Computed values

The (110) surface of Pt2Ni3 (space group I4/mmm) (5.7 Å film) was studied in PBEsol+DMFT, where its calculated band gap equals 0.00 eV.
Within r²SCAN, an O_P center (site 3 of 3) in In2NP (space group Cm, No. 8) (on 1 of 9 sublattice sites) is found to have a substitution energy of -1.94 eV.
Within MN15, Mg3SnSTeSe2 (space group Cm, No. 8) is found to have an onset of strong absorption (10 per μm) of 3.742 eV, a reflectance at 589 nm of 22.70 %, a refractive index at 589 nm of 2.820, an extinction coefficient at 589 nm of 0.000, a refractive index at 193 nm of 2.639 and an extinction coefficient at 193 nm of 2.416.
Within LDA, Ba2SrSnO (space group P4/mmm) (remark: doubtful: it includes the strain energy of another functional's geometry) is found to have an energy of mixing from Ba3SnO and Sr3SnO in the Pm-3m structure of 22.60 meV/atom.
Cs3RbTeSSe4 (space group Cm, No. 8) was studied in GGA-PBEsol, where its calculated band gap equals 0.76 eV.
A Ta_Ti center (8-fold site) in Ti4WRu3 (space group P4/mmm, No. 123) (on 1 of 16 sublattice sites) was studied in r²SCAN+rVV10, where its density of states within about 0.4 eV of the Fermi level equals 0.498 states/eV per atom.
Within r²SCAN, the CsY2TlSe4(11-20) surface (space group P-6m2, No. 187) (6.2 Å thick film) is found to have a surface energy of 0.60 J/m².
A neutral C interstitial in Ta3S2 (space group I4/mmm) (25-atom cell) was studied in r²SCAN+D3(BJ), where its density of states within about 0.4 eV of the Fermi level equals 0.427 states/eV per atom.